Computed values

VCo6Ge (space group P4/mmm), -0.5% biaxial strain in the (001) plane by TASK (remark: doubtful) -> total magnetic moment per atom 0.83 μB per atom
KReBr6 (space group R-3), -3% biaxial strain parallel to (0001) by revTPSS -> total magnetic moment per atom 0.25 μB per atom
URh2Si2 (space group Fmmm), +1.5% biaxial strain parallel to (110) by PBEsol -> total magnetic moment per atom 0.00 μB per atom
Ti2MnF9 (space group P-3m1) by TM -> total magnetic moment per atom 0.50 μB per atom
Cr4AgHgSe8 (space group F-43m), ↑↑↓↓ spin order by HSE06 -> total magnetic moment per atom 0.00 μB per atom
MnFe8Pt2Pd (space group Amm2), shear strain of +4.5% between the [001] and [010] directions by HSE06 (remark: not the ground state) -> total magnetic moment per atom 2.49 μB per atom
W4Fe (space group I4/m) by PBEsol -> total magnetic moment per atom 0.44 μB per atom
UAuP2 (space group I4/mmm) by LDA (remark: doubtful) -> total magnetic moment per atom 0.00 μB per atom
Hf2MnFeIr2Al2 (space group P-4m2) by PBEsol+SOC -> total magnetic moment per atom 0.11 μB per atom
MoPd4Ni3 (space group I4/mmm), at 6 GPa by vdW-DF2 -> total magnetic moment per atom 0.04 μB per atom
Ce2S2Te (space group P-3m1), constrained to the Lu2S2Te lattice by r²SCAN -> total magnetic moment per atom 0.40 μB per atom
CrMoN2 (space group P4/mmm), P = 3 GPa by HSE03 (remark: doubtful: the run may have ended in a false, metastable or unconverged electronic or spin state) -> total magnetic moment per atom 0.33 μB per atom
Ti3PbO (space group Pm-3m) by PBEsol -> total magnetic moment per atom 0.42 μB per atom
VAg3 (space group Pm-3m) by PBEsol -> total magnetic moment per atom 0.86 μB per atom
L12 MnPt3 (space group Pm-3m), spins up-up-down-down by r²SCAN+SOC -> total magnetic moment per atom 0.00 μB per atom [experimental value: MnPt3 (Cu3Au type, Pm-3m): saturation moment per atom 1.01 μB (0 K, ordered state)]
Co5Pt2 (space group C2/m) by BEEF-vdW -> total magnetic moment per atom 1.33 μB per atom
FeNi2Ga (space group P4/mmm), P = 5 GPa by mTASK -> total magnetic moment per atom 0.95 μB per atom [experimental value: FeNi2Ga (orthorhombic martensite) at ambient pressure: saturation moment per atom 0.792 μB (5 K)]
WCo7 (space group Fm-3m), (001) biaxial strain, ε∥ = +2%, ε⊥ = 0 by v2-sregTM -> total magnetic moment per atom 1.05 μB per atom
UCuSn (space group P63/mmc), +1% biaxial strain in the (0001) plane by HSE06 -> total magnetic moment per atom 0.95 μB per atom
FeCoPt5 (space group R3m), uniaxial [0001] strain of +1.5% by optPBE-vdW -> total magnetic moment per atom 0.87 μB per atom
Mn2C (space group Pnnm), uniaxial [010] strain of -0.8% by PBEsol -> total magnetic moment per atom 0.96 μB per atom
MnCu3Zn4 (space group P4/mmm) by TPSS -> total magnetic moment per atom 0.06 μB per atom
Sc4CoCu3 (space group P4/mmm), -1.2% biaxial strain parallel to (001) by LDA (remark: doubtful) -> total magnetic moment per atom 0.01 μB per atom
Fe2PtCoNi4 (space group P4/mmm) by LDA -> total magnetic moment per atom 1.24 μB per atom
InMn2Rh3 (space group P4/mmm) by LDA (VWN) -> total magnetic moment per atom 1.37 μB per atom
HfPdNiGa (space group F-43m), constrained to the TiPdNiGa lattice by WC -> total magnetic moment per atom 0.00 μB per atom
Mn3Pt7 (space group C2/m), -1% uniaxial strain along [010] by r²SCAN -> total magnetic moment per atom 1.35 μB per atom
Ca2NiN2 (space group I4/mmm), shear strain of +3.6% between the [001] and [110] directions by AM05 -> total magnetic moment per atom 0.00 μB per atom
Fe5Co2Pt2Ni (space group P4mm) by BEEF-vdW -> total magnetic moment per atom 1.85 μB per atom
LaNiO6Br (space group P312), spins 120° spiral by PBEsol -> total magnetic moment per atom 0.00 μB per atom
TiAu2Al (space group P4/mmm) by r²SCAN-L -> total magnetic moment per atom 0.26 μB per atom
Co7RhNi2 (space group P3m1) by mBEEF -> total magnetic moment per atom 1.46 μB per atom